Computed values

| Compound | System | Method | Remark | Result |
|---|---|---|---|---|
| amorphous In-Zn-O with In:Zn = 5:1 | In atom (bonded to 5 O; 3.60 Å from the defect) at an O vacancy (charge +2; the missing O was bonded to 2 In and 1 Zn; nearest metals Zn at 2.3 Å, In at 2.3 Å, In at 2.5 Å, Zn at 3.0 Å and Zn at 3.1 Å) | HSE06 on r2SCAN geometries | such values missed their lab check, which had only other elements; a learned potential made the glass; the sign means little, as η is near 1 | ¹¹⁵In quadrupolar coupling constant C_Q 218 MHz |
| amorphous In-Ga-O with In:Ga = 2:1 | In atom (bonded to 5 O; to 6 O without the defect; 2.31 Å from the defect) at an O vacancy (charge +2; the missing O was bonded to 2 In and 1 Ga; nearest metals Ga at 2.0 Å, In at 2.3 Å, In at 2.5 Å, Ga at 2.7 Å and In at 3.0 Å) | LAK on r2SCAN geometries | such values missed their lab check, which had only other elements; a learned potential made the glass; the sign means little, as η is near 1 | ¹¹⁵In quadrupolar coupling constant C_Q 193 MHz |
| amorphous In-Zn oxide (In:Zn = 1:1) | In atom (bonded to 6 O; 3.64 Å from the defect) at an O vacancy holding two H (charge +2; as one H on metal and a hydroxyl; the missing O was bonded to 2 In and 2 Zn; nearest metals Zn at 1.9 Å, In at 2.1 Å, Zn at 2.6 Å, In at 3.0 Å and In at 3.6 Å) | r2SCAN | such values missed their lab check, which had only other elements; a learned potential made the glass | ¹¹⁵In quadrupolar coupling constant C_Q 67 MHz; quadrupolar asymmetry parameter η<sub>Q</sub> 0.85 |
| a-In–Ga–Zn–O with cation ratio In:Ga:Zn = 3:2:1 | In atom (bonded to 6 O; 3.85 Å from the defect) at an O vacancy holding two H (charge 0; as two H on metals; the missing O was bonded to 1 In, 1 Ga and 1 Zn; nearest metals Ga at 1.8 Å, Zn at 1.9 Å, In at 2.2 Å, Ga at 3.2 Å and Ga at 3.5 Å) | LAK on r2SCAN geometries | such values missed their lab check, which had only other elements; a learned potential made the glass | ¹¹⁵In quadrupolar coupling constant C_Q 161 MHz |
| amorphous In-Zn-O with In:Zn = 2:1 | In atom (bonded to 6 O; 3.32 Å from the defect) at interstitial H (charge -1; as H on metal; nearest metals Zn at 2.0 Å, In at 2.0 Å, Zn at 2.0 Å, Zn at 2.3 Å and Zn at 3.1 Å) | LAK on r2SCAN geometries | such values missed their lab check, which had only other elements; a learned potential made the glass; it may ionize in a larger cell; usually not the lowest form at this charge | ¹¹⁵In quadrupolar coupling constant C_Q -103 MHz |
| amorphous In-Ga-O with In:Ga = 1:1 | In atom (bonded to 5 O; 3.40 Å from the defect) at an O vacancy (charge 0; the missing O was bonded to 2 In and 2 Ga; nearest metals In at 2.0 Å, Ga at 2.0 Å, Ga at 2.4 Å, In at 2.9 Å and In at 3.4 Å) | LAK on r2SCAN geometries | such values missed their lab check, which had only other elements; a learned potential made the glass | ¹¹⁵In quadrupolar coupling constant C_Q -105 MHz |
| amorphous In2O3 | In atom (bonded to 6 O; 3.62 Å from the defect) at two interstitial H from a split H2 (charge 0; as one H on metal and a hydroxyl; the metals nearest to either H are In at 1.9 Å, In at 2.1 Å, In at 2.6 Å, In at 2.6 Å and In at 3.1 Å) | r2SCAN | such values missed their lab check, which had only other elements; a learned potential made the glass; includes a lasting rearrangement of the glass | ¹¹⁵In quadrupolar coupling constant C_Q -111 MHz; quadrupolar asymmetry parameter η<sub>Q</sub> 0.84 |
| a-In–Ga–Zn–O with cation ratio In:Ga:Zn = 3:1:1 | In atom (neighbours O at 2.10, 2.11, 2.14 and 2.20 Å; H at 1.83 Å; nearest metal In at 3.18 Å; 1.83 Å from the defect) at an O vacancy holding one H (charge +1; as H on metal; the missing O was bonded to 3 In and 1 Zn; nearest metals In at 2.1 Å, In at 2.2 Å, Zn at 2.2 Å, In at 2.4 Å and Ga at 2.9 Å) | HSE06 on r2SCAN geometries | such values missed their lab check, which had only other elements; a learned potential made the glass; the sign means little, as η is near 1 | ¹¹⁵In quadrupolar coupling constant C_Q 203 MHz; quadrupolar asymmetry parameter η<sub>Q</sub> 0.96 |
| a-In–Ga–Zn–O with cation ratio In:Ga:Zn = 4:1:1 | In atom (bonded to 5 O; 2.79 Å from the defect) at an O vacancy holding two H (charge +2; as one H on metal and a hydroxyl; the missing O was bonded to 3 In; nearest metals In at 2.1 Å, In at 2.1 Å, In at 2.2 Å, In at 3.0 Å and In at 3.5 Å) | r2SCAN | such values missed their lab check, which had only other elements; a learned potential made the glass; the structure isn't a minimum in HSE06 | ¹¹⁵In quadrupolar coupling constant C_Q 115 MHz; quadrupolar asymmetry parameter η<sub>Q</sub> 0.84 |
| a-In–Ga–Zn–O with cation ratio In:Ga:Zn = 2:3:1 | In atom (neighbours O at 2.13, 2.18, 2.22, 2.25 and 2.41 Å; H at 1.90 Å; nearest metal Zn at 3.20 Å; 1.9 Å from the defect) at interstitial H (charge -1; as H on metal; nearest metals In at 1.9 Å, In at 2.0 Å, Ga at 3.0 Å, Ga at 3.2 Å and In at 3.4 Å) | r2SCAN | such values missed their lab check, which had only other elements; a learned potential made the glass; the structure isn't a minimum in HSE06; usually not the lowest form at this charge | ¹¹⁵In quadrupolar coupling constant C_Q -233 MHz; quadrupolar asymmetry parameter η<sub>Q</sub> 0.64 |